DFT results

At the r²SCAN level, MnCrMoO6 (C2/m) shows a largest site-resolved magnetic moment of 2.46 Bohr magnetons, a spontaneous magnetization of 0.00 T and a FM stabilisation energy against the most favourable competing order of -39 meV per magnetic atom.